- Cs$_2$Au$_3$Br(01$\bar{1}$3) surface (P$\bar{3}$m1, No. 164): r2SCAN+rVV10 work function Φ 2.91 eV
- NaAcS$_2$(0001) surface (R$\bar{3}$m, No. 166), differently terminated: r2SCAN+rVV10 (remark: may be polar) specific surface energy 1.19 J m-2
- Be$_2$GeO$_4$ (R$\bar{3}$, No. 148): HSE06 computed smallest direct band-gap energy E$_g$,dir 6.15 eV
- GaVO$_4$ (gallium vanadate) (C222$_1$, No. 20): r2SCAN+D4 enthalpy of formation -2.31 eV atom⁻¹
- ZnRh$_2$O$_4$ (zinc rhodium oxide) (Fd$\bar{3}$m, No. 227): Meep, on r2SCAN with the gap of HSE06 extinction ratio of the wire-grid polariser at a wavelength of 193 nm 10.3 dB, transmission of the wire grid at 193 nm 20 %
- Na$_5$Ca$_2$N (R$\bar{3}$m, No. 166): PBEsol resistivity of a square wire of width 8 nm at 300 K 14.6 μΩ·cm
- Li$_5$AuTa$_2$Te$_8$ (P$\bar{4}$2m, No. 111): r2SCAN average volume per atom 35.3 Å³/atom
- Hf4Zr6Rh9AuPb2Bi8 (P-4), temperature: 900, bands: hse06, carriers: electrons, doping: 19: phonons at Γ and the response to a field (r2SCAN) static dielectric constant used in AMSET 25.2, effective polar optical phonon energy 26 meV
- Cs2GaORbS2 (P21/c): DD-r2SCANH with spin-orbit coupling lowest direct band-to-band transition energy minus band gap in DD-r2SCANH 0.08 eV
- Ag$_2$CoSnS$_4$ (I$\bar{4}$, No. 82): r2SCAN+rVV10 bulk modulus K 66 GPa
- Tl$_2$GeTe$_3$ (Pnma, No. 62): r2SCAN elastic shear modulus 8 GPa, Young's modulus 22 GPa
- Ta3Ru2 (R-3m), spin-orbit: if heavy: the Boltzmann equation for a metal (r2SCAN, scaled by Ziman's formula, with PBEsol's spin-orbit correction) r2SCAN Ziman electron-phonon resistivity at 77 K, SOC-corrected where applicable 20.74 μΩ·cm
- Y$_2$Te$_3$S$_2$ (Cmcm, No. 63): r2SCAN ρ 5.60 g/cc, energy above the lowest-energy combination of other phases 153 meV per atom, cohesive energy 4.40 eV atom⁻¹, DOS at E$_F$ 0.17 per eV per atom
- LiTa$_8$W$_4$N$_{16}$ (P4/mmm, No. 123): r2SCAN elastic shear modulus 189 GPa, Young's modulus 475 GPa
- TiTa$_2$Nb$_2$N$_6$ (C2/m, No. 12): PBEsol bulk modulus K 293 GPa
- Ba$_2$RuH$_6$ (Fm$\bar{3}$m, No. 225): HSE06 computed smallest direct band-gap energy E$_g$,dir 3.43 eV